Formula & Case & Functional & Elastic strain energy [meV/atom] & Average in-plane stress (tensile positive) [N/m] \\
\hline
VOBr & two-dimensional (2D) nanosheet, both in-plane lattice constants changed by +2% & PET-OMat-S (machine-learned potential) & 6.942 & 2.487 \\